TPSS run on HfMoO8Ti2 [Cmmm, #65] finished: electronic density of states near the Fermi level (within about 0.4 eV) = 0.274 states/eV per atom, spin polarization near the Fermi level = 70.73 %, largest local magnetic moment (spin contribution) = 1.366 μ_B
GGA-PBEsol run on spinel MnO4Ti2 finished: electronic density of states near the Fermi level (within about 0.4 eV) = 0.532 states/eV per atom, spin polarization near the Fermi level = -31.21 %, largest local magnetic moment (spin contribution) = 3.592 μ_B